First-principles data

r²SCAN run on orthorhombic ScIrAs (space group Pnma) finished: Fermi speed = 3.03 10⁵ m/s
r²SCAN run on orthorhombic Sc2Ir (space group Pnma) finished: Fermi speed = 1.80 10⁵ m/s
r²SCAN run on Ti6NbMo (space group R-3m) finished: Fermi speed = 2.45 10⁵ m/s
r²SCAN run on cubic La4Pt3 (space group I-43d) finished: Fermi speed = 1.94 10⁵ m/s
r²SCAN run on cubic La4Ru3 (space group I-43d) finished: Fermi speed = 1.97 10⁵ m/s